Crystal; Space group; Case; Theory; Remark; Result
CaTlI₃; P2₁/m, #11; -; vdW-DF3-opt1; -; cell volume per atom 40 Å³/atom
RbCsMgBrCl₃; I4mm, #107; ε_biax = +2% in the (001) plane; HSE06; -; theoretical bandgap energy 5.7 eV
In₄Al₄NAs₇; R3m, #160; -; PBEsol; without LO-TO splitting; highest optical phonon frequency at Γ 686 cm⁻¹
Pd3TeSe5; R3; -; rev-vdW-DF2; -; cell volume per atom 21 Å³/atom
NiGa₂Al₆; P-62m, #189; -; AM05; -; theoretical bandgap energy 0.0 eV
SrNi; P6₃/mmc, #194; in the unit cell of BaNi; HSE03; -; theoretical bandgap energy 0.0 eV
ZrAuAl; P6₃/mmc, #194; -; BEEF-vdW; -; bulk modulus B_0 118 GPa
BaHBrCl; Pm; -; HSE06; -; "lattice parameter along the a axis 5.336 Å; b-axis length 5.390 Å; length of lattice vector c 7.600 Å; density ρ 3.855 g/cm3; ⟨d_NN⟩ 2.515 Å; conventional unit-cell parameter β 90.88 deg"